First-principles data

the KLiCu2Br4(001) surface [I222, no. 23] (8.3 Å thick layer) was studied in DFT-HSE06, where its surface formation energy equals 0.05 J/m².

the MgAg8Sn2(100) surface [C2/m, no. 12] (14.6 Å thick layer) was studied in HSEsol, where its work function Φ equals 4.38 eV.

The (010) surface of Y3Zn2Al3 [Cmcm] (10.5 Å film) was studied in DFT-r2SCAN, where its electronic density of states near the Fermi level (within about 0.2 eV) equals 0.504 states/eV per atom.

Hf5ZrGa2O2 [Amm2, no. 38] was studied in DFT-PBEsol, where its electronic density of states near the Fermi level (within about 0.4 eV) equals 0.524 states/eV per atom and its mixing energy relative to Zr3GaO and Hf3GaO in the Cmcm structure equals 1.911 meV per atom.

A neutral Si-on-Mn antisite (next to 8 Mn and 4 Si) in Mn6GeSi [P4/mmm] (32-atom cell) was studied in DFT-r2SCAN (remark: doubtful: the cells may be in different spin or electronic states, so their differences needn't come from the stated change), where its electronic density of states near the Fermi level (within about 0.4 eV) equals 0.622 states/eV per atom, its spin polarisation in the vicinity of the Fermi level equals -35.52 %, its total spin moment m_s of the cell equals 60.3 μB and its largest single-site spin moment (m_max) equals 3.509 μB.

Within DFT (LDA), a (100) film of CoZnSn (about 10 Å thick (on the ordered crystal's own axes)) is found to have an electronic density of states near the Fermi level (within about 0.2 eV) of 0.680 states/eV per atom.

RbCaCl3 [I4/mcm] was studied in mBEEF, where its theoretical direct band gap equals 6.461 eV.

Within WC, HfIr2Ga [Fmmm, no. 69] is found to have an electronic density of states near the Fermi level (within about 0.4 eV) of 0.232 states/eV per atom.

A vanadium-on-In substitution in Ni3Sn-type Ni3In (1 out of 6) was studied in DFT-PBEsol, where its a-axis length equals 5.201 Å, its lattice constant c equals 4.162 Å, its doped-site bond distance d_avg, averaged over the 12 nearest neighbours equals 2.524 Å and its relative change in volume per atom equals -2.512 %.

Fe5Co4Pd [P4/m] was studied in EAM (force field), where its G_H equals 66.59 GPa, its polycrystalline Young's modulus (Hill) equals 178.5 GPa, its second-order elastic constant C11 equals 281.8 GPa, its second-order elastic constant C12 equals 107.1 GPa, its second-order elastic constant C13 equals 168.2 GPa and its second-order elastic constant C33 equals 221.7 GPa.

the Y2IrSi(010) surface [Amm2, no. 38] (10.3 Å thick layer) was studied in HSE12 (remark: doubtful: it includes the strain energy of another functional's geometry), where its surface formation energy equals 1.43 J/m².

Within DFT-PBEsol, the (110) surface of Co3CuAl4 [P2/m] (6.9 Å film) is found to have a work function Φ of 4.63 eV.

Within DFT-r2SCAN, VH4O2I2 [C2/m] is found to have a ΔH_f of -1.05 eV per atom.

the pyrite-type lead dioxide(001) surface (5.4 Å thick layer) was studied in r2SCAN+rVV10, where its IP equals 7.70 eV.

The (110) surface of MgVRu2 [P4/mmm] (4.2 Å film) was studied in optB88-vdW (remark: doubtful: it includes the strain energy of another functional's geometry), where its surface formation energy equals 2.36 J/m².

Within r2SCAN+SOC, a W-on-Nb substitution (W_Nb) in YNb2Al4 [I4/mmm, no. 139] (1 out of 8) (remark: doubtful: it includes the strain energy of another functional's geometry) is found to have a substitutional energy of 0.49 eV.

Within HSE12s, LaFe2Si [R3m, no. 160] is found to have a theoretical bandgap of 0.00 eV.

the Nb2CuCS2(11-20) surface [P3m1, no. 156] (5.0 Å thick layer) was studied in SevenNet-0 (machine-learned potential), where its surface formation energy equals 0.91 J/m².

Within DFT (LDA), the (010) surface of AuAg3 [C2/m] (4.3 Å film) is found to have a work function Φ of 4.70 eV.

Within r2SCAN+D3(BJ), a Br-on-Se substitution (Br_Se) (site 2 of 3) in Re2SSe3 [P-1, no. 2] (1 out of 18) is found to have an a-axis length of 6.576 Å, a unit-cell edge length b of 6.606 Å, a lattice constant c of 6.726 Å, a doped-site bond distance d_avg, averaged over the 3 nearest neighbours of 2.680 Å and a relative change in volume per atom of 0.487 %.

Within PET-OMat-S (machine-learned potential), an Ag-on-Zn substitution (Ag_Zn) (next to 4 Pt and 4 Zn) in ZrPtZn2 [F-43m, no. 216] (1 out of 16) is found to have a substitutional energy of 0.59 eV.

Within EAM (force field), Fe2Ni5 [R-3m] is found to have a B_0 of 159 GPa.

Within r2SCAN+SOC, TaW3SSe7 [Cm] is found to have an electronic density of states near the Fermi level (within about 0.4 eV) of 0.241 states/eV per atom.

Within DFT (LDA), the BaMg3(10-11) surface [P6_3/mmc, no. 194] (8.2 Å thick layer) (remark: doubtful) is found to have an electronic density of states near the Fermi level (within about 0.2 eV) of 0.970 states/eV per atom.

Within DFT-HSE06, thallium gallium diselenide [I4/mcm, no. 140] is found to have a theoretical direct band gap of 1.059 eV.

A Mo-on-W substitution (Mo_W) (10-fold site) in WAl4 [Cm, no. 8] (1 out of 6) was studied in DFT-PBEsol, where its substitutional energy equals -0.52 eV.

Within DFT-r2SCAN, the (100) surface of Sc2ZrGa2 [P4/mbm] (11.4 Å film) is found to have an electronic density of states near the Fermi level (within about 0.2 eV) of 1.129 states/eV per atom.

Within mBEEF, the (110) surface of CdAs2 [Pna21] (9.9 Å film) (remark: doubtful: it includes the strain energy of another functional's geometry) is found to have a surface formation energy of 0.38 J/m².

Within DFT-PBEsol, a neutral Co vacancy (V_Co) (next to 9 Co and 3 Zn) in Co3Zn [P-6m2, no. 187] (36 atoms/cell) is found to have an electronic density of states near the Fermi level (within about 0.4 eV) of 0.971 states/eV per atom, a spin polarisation in the vicinity of the Fermi level of -39.97 %, a total spin moment m_s of the cell of 37.01 μB and a largest single-site spin moment (m_max) of 1.655 μB.

Within MS-B86bl, Si substituting for Ge in Ti3Ge [I4/mmm] (1 in 9) is found to have an electronic density of states near the Fermi level (within about 0.4 eV) of 1.048 states/eV per atom.

Within DFT-HSE06, neutral antisite Ru on the Zn sublattice (Ru_Zn) in RuZnSn4 [I4/mcm, no. 140] (24 atoms/cell) is found to have an electronic density of states near the Fermi level (within about 0.4 eV) of 0.210 states/eV per atom.

A nanosheet of CoC4N2H4Cl2 [Cmmm, no. 65] (1L) was studied in DFT-HSE06, where its EA equals 3.73 eV.